[HSE06 on r2SCAN geometries] amorphous InGaZnO4 of low density (4.75 g/cm³), O atom (bonded to 2 In, 1 Ga and 1 Zn; 3.20 Å from the defect) at an O vacancy (charge +2; the missing O was bonded to 2 In and 1 Ga; nearest metals Ga at 1.7 Å, In at 2.5 Å, In at 2.7 Å, Zn at 3.1 Å and In at 3.4 Å) (remark: such values missed their lab check; a learned potential made the glass): ¹⁷O NMR quadrupolar coupling parameter C_Q = -2.26 MHz
[PBE0-D3(BJ)//ωB97X-D3(BJ)] the gas-phase dissociative ionization e⁻ + AlH(OtBu) → AlH + OtBu⁺ (rearranged) + 2 e⁻ (remark: not checked against measurements): thermochemical threshold at 0 K = 9.39 eV